Simulation summary

PtSn4-type IrSn₄, r2SCAN structure, axes c < a < b / LAK / areal ballistic conductance for transport normal to the (111) plane 0.386 ×10¹⁵ S/m²
B19 WIr (space group Pmma) / HSE06 (remark: not checked against measurements) / areal ballistic conductance for transport normal to the (111) plane 1.01 ×10¹⁵ S/m² / direction-averaged specific Sharvin conductance 0.965 ×10¹⁵ S/m²
A15 V3Ir (space group Pm-3n), r2SCAN structure / r2SCAN / areal ballistic conductance for transport normal to the (001) plane 0.537 ×10¹⁵ S/m² / areal ballistic conductance for transport normal to the (110) plane 0.533 ×10¹⁵ S/m² / areal ballistic conductance for transport normal to the (111) plane 0.550 ×10¹⁵ S/m²
BaMgGe (space group P4/nmm), r2SCAN structure / LAK (remark: its Fermi surface is small, so slight doping could change this greatly) / areal ballistic conductance for transport normal to the (001) plane 0.0313 ×10¹⁵ S/m² / areal ballistic conductance for transport normal to the (100) plane 0.0524 ×10¹⁵ S/m² / areal ballistic conductance for transport normal to the (110) plane 0.0500 ×10¹⁵ S/m² / areal ballistic conductance for transport normal to the (101) plane 0.0472 ×10¹⁵ S/m² / areal ballistic conductance for transport normal to the (111) plane 0.0482 ×10¹⁵ S/m²